Formula; Symmetry; Case; Theory; Remark; Result
NiAs-type BaO; -; uniaxially strained by -2.4% along [1-100]; SevenNet-l3i5+D3(BJ) (machine-learned potential); -; mean atomic volume 20.8 Å3/atom
BaSrRu2O6; Amm2; uniaxially strained by +3% along [100]; DFT-PBEsol; -; "density of states within about 0.2 eV of the Fermi energy 0.677 states/eV per atom; maximum site-projected spin moment 0.000 μ_B"
Zn5SSe4; R3m; -; PBE+D3(BJ); -; conduction-band effective mass 0.12 m0
K2RbBiCl6; Fm-3m; 4.5 GPa; DFT (LDA); -; conduction-band effective mass 0.51 m0
TaVS5; I4mm; 1 GPa; PET-OMat-S (machine-learned potential); -; mean atomic volume 31.5 Å3/atom
La2RuAlO6; P4/mmm; 16 GPa; SCAN; -; density of states within about 0.2 eV of the Fermi energy 0.326 states/eV per atom
Zr3MnO8; Fmm2; -; DFT-r2SCAN; -; maximum site-projected spin moment 2.930 μ_B
HgNiCl4; -; 2D form; DFT-PBE; -; EA 5.36 eV
HfPt3Se8; C2/m; -; PBE+D3(BJ); -; minimum optical phonon frequency ω_min at the Γ point (imaginary modes negative) -66.25 cm^-1
ScInN2; R-3m; -; DFT-PBEsol; -; "a 3.248 Å; c-axis length 15.55 Å; calculated density 6.582 g/cm³; average distance from each atom to its closest neighbor 2.261 Å; distance from scandium to the closest atom in its first coordination shell 2.241 Å; maximum distance from Sc to its first-shell neighbors 2.241 Å"
BaSb2O6; P-31m; +2.4% biaxial strain parallel to (0001), zero out-of-plane strain; PW91; without LO-TO splitting; maximum zone-center phonon frequency (no LO-TO splitting) 591 cm^-1
LiBaH3; Pm-3m; -; DFT (LDA); -; ΔHf -0.68 eV per atom
kappa-Fe3AlC; Pm-3m; -; TPSS; doubtful: it includes the strain energy of another functional's geometry; ΔHf -0.14 eV per atom
Ni3Pd; Fm-3m; -; PW91; doubtful: it includes the strain energy of another functional's geometry; ΔHf 0.13 eV per atom
GeSi5; I-4m2; ε_biax = -0.5% in the (110) plane; GFN1-xTB (tight binding); without LO-TO splitting; maximum zone-center phonon frequency (no LO-TO splitting) 445 cm^-1
Mg2GeSiO6; R3; ε_biax = +0.5% in the (0001) plane; DFT-r2SCAN; -; conduction-band effective mass 0.41 m0
CrTaN2; P4/mmm; -; AM05; -; "density of states within about 0.2 eV of the Fermi energy 0.432 states/eV per atom; DOS spin polarization near EF 2.24 %; maximum site-projected spin moment 2.353 μ_B"
KNaFeF4; I4mm; -; DFT-PBEsol; -; "a 4.131 Å; c-axis length 12.10 Å; calculated density 3.119 g/cm³; average distance from each atom to its closest neighbor 2.118 Å; distance from potassium to the closest atom in its first coordination shell 2.429 Å; maximum distance from K to its first-shell neighbors 2.939 Å"
Pb2STe; Pmm2; ε_biax = -3% in the (100) plane; MACE-MPA-0 (machine-learned potential); -; mean atomic volume 31.4 Å3/atom
TiTaNbCo9; Amm2; -; DFT-PBE; -; mean atomic volume 11.9 Å3/atom
Ba3Cr2O5F2; I4/mmm; -; PBE+U; -; net magnetization 0.00 μ_B/atom
V8CN; P4/mmm; -; DFT (LDA); doubtful: it includes the strain energy of another functional's geometry; ΔHf -0.33 eV per atom
In3ScO6; R3; -2.25% biaxial strain parallel to (0001), zero out-of-plane strain; MACE-MPA-0+D3(BJ) (machine-learned potential); -; "strain energy 17.60 meV atom⁻¹; mean biaxial stress (tension positive) -10.40 GPa"
HgZnSeTe; Pmm2; -; DFT (LDA); -; minimum optical phonon frequency ω_min at the Γ point (imaginary modes negative) 27.11 cm^-1